Computed values

[PBEsol] Rb12IClBr10 (space group C2/m): energy of mixing from Rb6ClBr5 and Rb6IBr5 in the C2/m structure = -0.285 meV/atom